* Sc₂Ru₃Sn in Cmmm: r²SCAN unscreened Drude plasma energy 4.86 eV, minimum Drude plasma frequency over polarization directions 4.53 eV, lowest volume plasmon energy E_p 11.70 eV, absorptance averaged over the solar spectrum in the opaque limit 48 %, visible light transmittance of a 10 nm film 29 %, hyperbolic bandwidth 0.00 eV